First-principles data

| Crystal | Space group | Functional | Perceptual lightness L* | a* | Colour coordinate b* | CIE 1976 a,b chroma |
|---|---|---|---|---|---|---|
| Ca3Sn2N2 | P21/m | r²SCAN | 66 | 0.00 | 3 | 3 |
| La2PdCu3Ge4 | P-4m2 | r²SCAN | 77 | -3 | 3 | 4 |